Computed values

Q: What does PBE0-D3(BJ)//ωB97X-D3(BJ) give for the gas-phase dissociative electron attachment e⁻ + SnCl2(OEt) → SnCl(OEt)⁻ + Cl (remark: not checked against measurements)?
A: The thermodynamic threshold (T = 0 K) is 0.79 eV.

Q: What does r2SCAN-D4//ωB97X-D3(BJ) give for the gas-phase dissociative electron attachment e⁻ + InMeBr → InMe + Br⁻ (remark: not checked against measurements)?
A: The thermodynamic threshold (T = 0 K) is -0.81 eV.

Task: estimate the ωB97M-V//ωB97X-D3(BJ) result for CrO⁻ formation by electron attachment to gas-phase CrOCl with loss of a neutral chlorine atom (remark: not checked against measurements; a ground state's spin is unsure).
Answer: thermodynamic threshold (T = 0 K) 3.18 eV

Q: What does r2SCAN-D4//ωB97X-D3(BJ) give for the gas-phase dissociative electron attachment e⁻ + AlMe(O2CH) → AlMe + O2CH⁻ (remark: not checked against measurements)?
A: The thermodynamic threshold (T = 0 K) is 1.04 eV.

Q: What does PBE0-D3(BJ)//ωB97X-D3(BJ) give for the gas-phase dissociative ionization e⁻ + GaCl2(OiPr) → GaCl2⁺ + OiPr + 2 e⁻ (remark: not checked against measurements)?
A: The thermodynamic threshold (T = 0 K) is 11.71 eV.

Task: estimate the ωB97M-V//ωB97X-D3(BJ) result for LaCl₂(AsH₃)⁻ formation by electron attachment to gas-phase LaCl₃(AsH₃) with loss of a neutral chlorine atom (remark: not checked against measurements; a ground state's spin is unsure).
Answer: thermodynamic threshold (T = 0 K) 4.62 eV

Task: estimate the ωB97M-V//ωB97X-D3(BJ) result for InBr⁻ formation by electron attachment to gas-phase InClBr with loss of a neutral chlorine atom (remark: not checked against measurements).
Answer: thermodynamic threshold (T = 0 K) 1.40 eV

Task: estimate the B2GP-PLYP-D3(BJ)//ωB97X-D3(BJ) result for the gas-phase dissociative ionization e⁻ + Nb(NtBu)H2 → NbH2 + NtBu⁺ (rearranged) + 2 e⁻ (remark: not checked against measurements).
Answer: thermodynamic threshold (T = 0 K) 12.05 eV